Calculations on monoclinic barium titanium vanadium oxide (BaTiV$_{2}$O$_{8}$) [No. 12] with DFT-r2SCAN yield a bulk-to-shear modulus ratio of 1.75, a longitudinal elastic wave velocity (v$_{l}$) of 5.07 km s⁻¹, a transverse speed of sound of 2.89 km s⁻¹, an average speed of sound of 3.21 km s⁻¹, a Debye temperature θ$_{D}$ of 385 K and a minimum phonon thermal conductivity of 0.98 W/m-K.
Calculations on rhombohedral potassium thallium neptunium selenide (K$_{4}$TlNp$_{3}$Se$_{8}$) [No. 166] with r²SCAN+rVV10 yield a Tl 6s PDOS at E$_{F}$ (states/eV/Tl atom) of 0.75, a Tl 6p PDOS at E$_{F}$ (states/eV/Tl atom) of 0.006, a Np 6d PDOS at E$_{F}$ (states/eV/Np atom) of 0.10, a Np 5f PDOS at E$_{F}$ (states/eV/Np atom) of 0.52 and a Se 4p PDOS at E$_{F}$ (states/eV/Se atom) of 0.23.
With DFT-r2SCAN, we obtain for Fe2SnP [Pmmn] a free-carrier plasma frequency of 2.97 eV, an rms electron group velocity at E$_{F}$ of 3.22 ×10⁵ m/s, a ρ$_{0λ}$ product of 19.7 ×10⁻¹⁶ Ω m², a lowest Drude plasma frequency of 2.33 eV, a maximum Drude plasma frequency of 3.70 eV and a product of bulk resistivity and mean free path (ρ$_{0λ}$) along the optimal axis of 13.1 ×10⁻¹⁶ Ω m².
With r²SCAN+rVV10, we obtain for MnCrS4 [C2/m] an absorptive part ε$_{2}$ of the interband dielectric function averaged from 800 to 2500 nm of 14.